{"compound": "HfZr2Ni4As4", "space_group": "Pm", "method": "DFT-PBEsol", "near-Fermi-level density of states (DOS, window half-width ≈ 0.4 eV) [states/eV per atom]": 0.398}
{"compound": "TaTiSi4", "space_group": "P2/c", "system": "biaxially strained by -1.5% in the (100) plane", "method": "hybrid DFT (HSE06)", "near-Fermi-level density of states (DOS, window half-width ≈ 0.4 eV) [states/eV per atom]": 0.215, "strain energy per atom [meV atom⁻¹]": 8.042, "average of the two in-plane principal stresses (tension taken as positive) [GPa]": -6.333}
{"compound": "BaPtBiO6", "space_group": "P-31c", "method": "DFT-PBEsol", "remark": "doubtful: the average over energy may be far from the value at the Fermi level itself, and can even change the other way", "near-Fermi-level density of states (DOS, window half-width ≈ 0.4 eV) [states/eV per atom]": 0.622}
{"compound": "Nb3Co2Rh", "space_group": "Cm", "system": "at a pressure of 6 GPa", "method": "vdW-DF-C09", "near-Fermi-level density of states (DOS, window half-width ≈ 0.4 eV) [states/eV per atom]": 1.054}
{"compound": "Rb2LiNiF6", "space_group": "Fm-3m", "system": "spin polarisation off", "method": "r2SCAN-L", "near-Fermi-level density of states (DOS, window half-width ≈ 0.4 eV) [states/eV per atom]": 0.521}
{"compound": "Ca3Cu2O4Cl2", "space_group": "I4/mmm", "system": "-2% biaxial strain in the (100) plane", "method": "DFT (LDA)", "near-Fermi-level density of states (DOS, window half-width ≈ 0.4 eV) [states/eV per atom]": 0.147}
{"compound": "Fe2Co2Pt5Au3", "space_group": "Cm", "method": "DFT (r2SCAN)", "near-Fermi-level density of states (DOS, window half-width ≈ 0.4 eV) [states/eV per atom]": 0.596, "electron spin polarization in an energy window around EF [%]": -55.51, "largest local spin magnetic moment μ_spin [Bohr magnetons]": 3.487}
{"compound": "VPt2Al4", "space_group": "R-3m", "system": "+3% uniaxial strain along [1-100]", "method": "DFT (r2SCAN)", "remark": "not the ground state", "near-Fermi-level density of states (DOS, window half-width ≈ 0.4 eV) [states/eV per atom]": 0.392, "strain energy per atom [meV atom⁻¹]": 9.785, "uniaxial normal stress (compression negative) [GPa]": 6.638}
{"compound": "VNi3", "space_group": "R-3m", "system": "on the lattice of NbNi3", "method": "DFT (r2SCAN)", "remark": "doubtful: the average over energy may be far from the value at the Fermi level itself, and can even change the other way", "near-Fermi-level density of states (DOS, window half-width ≈ 0.4 eV) [states/eV per atom]": 1.155}
{"compound": "Nb8Ru3Zn", "space_group": "P4/mmm", "method": "optB86b-vdW", "near-Fermi-level density of states (DOS, window half-width ≈ 0.4 eV) [states/eV per atom]": 0.832}
{"compound": "MnCoNi14", "space_group": "Amm2", "system": "-1.2% axial strain in the [010] direction", "method": "hybrid DFT (HSE06)", "near-Fermi-level density of states (DOS, window half-width ≈ 0.4 eV) [states/eV per atom]": 0.311, "electron spin polarization in an energy window around EF [%]": -26.23, "largest local spin magnetic moment μ_spin [Bohr magnetons]": 3.821}
{"compound": "Sn4SeS3Te4", "space_group": "Cm", "method": "mBEEF", "near-Fermi-level density of states (DOS, window half-width ≈ 0.4 eV) [states/eV per atom]": 0.166}
{"compound": "L12 PtNi3", "space_group": "Pm-3m", "system": "no spin", "method": "BLYP+SOC", "near-Fermi-level density of states (DOS, window half-width ≈ 0.4 eV) [states/eV per atom]": 1.942}
{"compound": "Y9Al3SO2", "space_group": "P-3m1", "system": "+1.5% axial strain in the [0001] direction", "method": "HISS", "near-Fermi-level density of states (DOS, window half-width ≈ 0.4 eV) [states/eV per atom]": 0.589}
{"compound": "CuMnZrS4", "space_group": "Imma", "method": "DFT-PBEsol", "near-Fermi-level density of states (DOS, window half-width ≈ 0.4 eV) [states/eV per atom]": 0.452, "electron spin polarization in an energy window around EF [%]": 6.24, "largest local spin magnetic moment μ_spin [Bohr magnetons]": 3.117}
{"compound": "Ti2Se3Te", "space_group": "P-6m2", "system": "+1.2% uniaxial strain along [0001]", "method": "rSCAN", "near-Fermi-level density of states (DOS, window half-width ≈ 0.4 eV) [states/eV per atom]": 0.553}
{"compound": "InGaAl3O8", "space_group": "Cm", "method": "mBEEF", "remark": "doubtful: the average over energy may be far from the value at the Fermi level itself, and can even change the other way", "near-Fermi-level density of states (DOS, window half-width ≈ 0.4 eV) [states/eV per atom]": 0.427}
{"compound": "neptunium dodecaboride (NpB12)", "space_group": "Fm-3m", "method": "HISS", "near-Fermi-level density of states (DOS, window half-width ≈ 0.4 eV) [states/eV per atom]": 0.110, "electron spin polarization in an energy window around EF [%]": 15.76, "largest local spin magnetic moment μ_spin [Bohr magnetons]": 2.940}
{"compound": "Hf6MnAsP", "space_group": "P-6", "system": "alternating spin-up and spin-down (10-10) planes", "method": "optPBE-vdW", "near-Fermi-level density of states (DOS, window half-width ≈ 0.4 eV) [states/eV per atom]": 0.811}
{"compound": "AlPd3", "space_group": "Pm-3m", "method": "hybrid DFT (HSE06)", "near-Fermi-level density of states (DOS, window half-width ≈ 0.4 eV) [states/eV per atom]": 0.538}
{"compound": "BeAu2GeSe4", "space_group": "Ama2", "method": "DFT (r2SCAN)", "near-Fermi-level density of states (DOS, window half-width ≈ 0.4 eV) [states/eV per atom]": 0.373}
{"compound": "HfScRu", "space_group": "Pmmm", "method": "DFT (r2SCAN)", "near-Fermi-level density of states (DOS, window half-width ≈ 0.4 eV) [states/eV per atom]": 0.756}
{"compound": "Ba4BiO6", "space_group": "R-3c", "method": "r2SCAN+D3(BJ)-ATM", "near-Fermi-level density of states (DOS, window half-width ≈ 0.4 eV) [states/eV per atom]": 0.235}
{"compound": "Pb4Si3", "space_group": "R3m", "system": "on the lattice of Sn4Si3", "method": "SCAN", "near-Fermi-level density of states (DOS, window half-width ≈ 0.4 eV) [states/eV per atom]": 0.197}
{"compound": "Ru6Ag6CuNi3", "space_group": "Fmm2", "method": "r2SCAN+rVV10", "near-Fermi-level density of states (DOS, window half-width ≈ 0.4 eV) [states/eV per atom]": 0.964}
{"compound": "SrLaCu2Ge12", "space_group": "I4/mmm", "system": "biaxially strained by -1% in the (100) plane", "method": "DFT-PBEsol", "near-Fermi-level density of states (DOS, window half-width ≈ 0.4 eV) [states/eV per atom]": 0.442, "strain energy per atom [meV atom⁻¹]": -1.004, "average of the two in-plane principal stresses (tension taken as positive) [GPa]": 0.529}
{"compound": "PdNi6Au2In3", "space_group": "P3m1", "method": "DFT (r2SCAN)", "near-Fermi-level density of states (DOS, window half-width ≈ 0.4 eV) [states/eV per atom]": 0.784}
{"compound": "Ti3V3MoNi", "space_group": "R-3", "method": "hybrid DFT (HSE06)", "near-Fermi-level density of states (DOS, window half-width ≈ 0.4 eV) [states/eV per atom]": 0.761}
{"compound": "NbCo3NiAg", "space_group": "Cm", "system": "Cm order with 33% unlike pairs", "method": "hybrid DFT (HSE06)", "near-Fermi-level density of states (DOS, window half-width ≈ 0.4 eV) [states/eV per atom]": 0.361, "electron spin polarization in an energy window around EF [%]": -11.28, "largest local spin magnetic moment μ_spin [Bohr magnetons]": 2.050}
{"compound": "Nb8CuNi3", "space_group": "C2/m", "method": "hybrid DFT (HSE06)", "near-Fermi-level density of states (DOS, window half-width ≈ 0.4 eV) [states/eV per atom]": 0.581}
{"compound": "TaNbPt14", "space_group": "P-1", "method": "r2SCAN+rVV10", "near-Fermi-level density of states (DOS, window half-width ≈ 0.4 eV) [states/eV per atom]": 0.753}
{"compound": "Sn3Bi2Se3Te3", "space_group": "C2/m", "system": "+2% biaxial strain in the (010) plane", "method": "DFT-PBEsol", "near-Fermi-level density of states (DOS, window half-width ≈ 0.4 eV) [states/eV per atom]": 0.314, "strain energy per atom [meV atom⁻¹]": 7.774, "average of the two in-plane principal stresses (tension taken as positive) [GPa]": 2.026}